Calculated properties

* monoclinic Lu3GeS2 in C2/c, monoclinic: MACE-MPA-0 (machine-learned potential) incompressibility 87 GPa
* cubic Cs2NaZnF6 in Fm-3m, cubic: DFT-PBEsol incompressibility 40 GPa